First-principles data

Within r2SCAN+rVV10, Cs₂Cu₂PdBr₆ in C2/m, #12 is found to have an atomic volume of 29.9 A^3/atom.

RbK₂VF₅ in Immm, #71 was studied in r2SCAN+U, where its atomic volume equals 17.3 A^3/atom.

TmAgSe₂ in P2₁2₁2₁, #19 was studied in r²SCAN, where its atomic volume equals 24.1 A^3/atom.

Mn₂ZrNbO₈ in Cmmm, #65 was studied in r2SCAN+U, where its atomic volume equals 11.1 A^3/atom.